| compound | space group | functional | mean atomic volume [Å^3/atom] |
|---|---|---|---|
| Cu2RhO2F | C2/m | DFT (r2SCAN) | 12.2 |